Calculations on a defect pair of Mg substituting for Ga and an interstitial F atom in wurtzite GaN (P6$_{3}$mc) (charge -1, spin 1/2, about Cs symmetry, nucleus: N with 4 Ga at 1.94 to 1.96 Å, 2.77 Å from the atom with the most spin) with DD-PBE0 on HSE06 geometries yield a ¹⁴N isotropic hyperfine coupling constant of 13.0 MHz, an axial part b of the ¹⁴N hyperfine interaction (A∥ = a$_{iso}$ + 2b) of 4.18 MHz, a ¹⁴N NQCC of 0.20 MHz and a local spin population from Voronoi analysis of 0.076 electrons.